Simulation summary

W(C$_{2}$H$_{5}$)F adsorbed on the W(110) surface by rev-vdW-DF2 → W–F bond length in the adsorbate 1.90 angstrom